clean surface of InGaZnO<sub>4</sub> in the amorphous phase, surface Zn atom (bonded to 4 O; 1.7 Å below the adsorbate-free surface's top heavy atom) beside reacted ZnMe2 (split into CH3Zn (on O) and CH3 (on In)), coverage 0.86 × 10¹⁴ cm⁻² by r2SCAN ΔSCF on r2SCAN+rVV10 geometries (remark: its lab check passed, but had no case like this; one small patch, and a learned potential made the glass; other products may be lower) => E<sub>B</sub>(Zn 2p3/2) − E<sub>B</sub>(substrate Zn 2p3/2) 0.37 eV, initial-state component of the Zn 2p3/2 binding energy shift with respect to the substrate line 0.28 eV, Zn 2p3/2 XPS shift due to final-state effects, measured from the substrate's own peak 0.09 eV
hydroxylated wurtzite ZnO(0001), with 5.6 bridging OH per nm², surface Zn atom (bonded to 4 O; 1.2 Å below the adsorbate-free surface's top heavy atom; one of 2 alike) beside the adsorbed product of the step O-H* + ZnEt2 → O-ZnEt* + C2H6, coverage 0.92 per nm² by r2SCAN ΔSCF on r2SCAN+rVV10 geometries (remark: its lab check passed, but had no case like this; the slab has an unscreened polarization field; the slab's own field lowers the top's lines by roughly 0.2 eV against the substrate's; the product may have lower forms) => E<sub>B</sub>(Zn 2p3/2) − E<sub>B</sub>(substrate Zn 2p3/2) 0.32 eV, initial-state component of the Zn 2p3/2 binding energy shift with respect to the substrate line 0.20 eV